Simulation summary

Formula, Space group, System, Method, Remark, Result
amorphous CaMgSi2O6 network, -, "reaction Si-O + H2O → Si-OH + H-O of one molecule with one Si-O bond, single site picked for low TS energy, d(Si–O) = 1.61 Å, attacked Si coordination 4 O, leaving O coordination 1 Si + 3 Ca, angles to the bond at that O = 94°, 105°, 136°", r2SCAN on r2SCAN+rVV10 geometries, the same calculation in r2SCAN+rVV10 missed its lab check on reaction energies; a learned potential made the glass; other bonds change too; the search is unsure in glasses with a metal; the attacked bond doesn't fully break, ΔE_r with respect to the isolated gas molecule and the empty glass host (exothermic if < 0) 0.09 eV
AlRh, Pm-3m, "nitrogen trapped by the rhodium vacancy, N with 4 Al and 1 Rh neighbors, including Rh vacancy formation, chemical potentials from gaseous N2 for N and the pure element for Rh", PBEsol on rescaled r2SCAN geometries, not checked against measurements, E_sol (no ZPE) 2.30 eV; dissolution energy with r2SCAN zero-point correction 2.32 eV
bare Ru(0001), -, "reaction OctSH → C8H17S* + H* (by S-H scission; OctSH = 1-octanethiol), 1.57 nm² cell, gas at 10 Pa", transition-state theory on optB88-vdW//r2SCAN+rVV10, r2SCAN+rVV10 missed its lab check on sticking probabilities; an upper limit; crowded by its periodic images; no saddle was found, "common logarithm of the net per-site reaction rate in s⁻¹ at 150 °C, competition from other reactions ignored 4.3; common logarithm of the net per-site reaction rate in s⁻¹ at 250 °C, competition from other reactions ignored 4.3; common logarithm of the net per-site reaction rate in s⁻¹ at 350 °C, competition from other reactions ignored 4.2; common logarithm of the net per-site reaction rate in s⁻¹ at 450 °C, competition from other reactions ignored 4.2"
2×1-reconstructed Si(100) slab with both atoms of every dimer singly F-terminated, -, "C atom (bonded to 3 H and N; one of 2 alike) of intact adsorbed SiMe3(NMe2), θ = 0.85 nm⁻²", PBEsol ΔSCF on r2SCAN+rVV10 geometries, not checked against measurements, E_B(C 1s) − E_B(C 1s of C bonded to 3 H and one N in SiMe3(NMe2) gas) 0.80 eV